DFT results

formula	symmetry	case	method	remark	isotropic ³¹P hyperfine coupling a [MHz]	axial ³¹P hyperfine coupling b (A∥ = a + 2b) [MHz]
InP (indium phosphide)	-	In antisite on the P site, charge 0, spin 1, about C3v symmetry, nucleus: P with 4 In at 2.56 to 2.57 Å, 4.19 Å from the atom with the most spin, mean of 6 alike	DD-PBE0 on HSE06 geometries	the isotropic part lacks core polarization	37.1	12.0
zinc-blende GaP	F-43m	N on P's site next to a vacancy of P, charge 0, spin 1/2, about C1 symmetry, nucleus: P with 4 Ga at 2.35 to 2.45 Å, 2.45 Å from the atom with the most spin	PBEsol on HSE06 geometries	this charge is never the stable one; the isotropic part lacks core polarization; in a test radical the isotropic part was over 25% off the all-electron value	145	17.0